DFT results

formula; system; functional; remark; phononic thermal conductivity at 300 K with 1 × 10¹⁷ defects per cubic centimeter [W/(m K)]; κ_ph (T = 300 K, n_def = 1 × 10¹⁸ cm⁻³) [W/(m K)]; phonon contribution to the thermal conductivity at 300 K with 1 × 10¹⁹ defects per cm³ [W/(m K)]; phonon thermal conductivity at 300 K and a defect density of 1 × 10²⁰ cm⁻³ [W/(m K)]
germanium; Au_{i} defect, +1 charge state, excluding phonon scattering by free carriers; PBEsol (partly with r2SCAN force constants) + T-matrix and Boltzmann transport; "the same calculation in r2SCAN missed its lab check on dopants that give free carriers; the host's gap nearly or wholly closes in this functional; rough, as an atom is too loosely held to be harmonic; sensitive to a small gap between the defect's levels"; 49.7; 47.9; 39.4; 21.6
silicon; Mo_{Si} defect, charge-neutral, N↑ − N↓ = 2; PBEsol (partly with r2SCAN force constants) + T-matrix and Boltzmann transport; "the same calculation in r2SCAN missed its lab check; leaves out scattering by the defect's spin or reorientation; from a small supercell, whose images affect the defect strongly"; 131; 126; 104; 58.0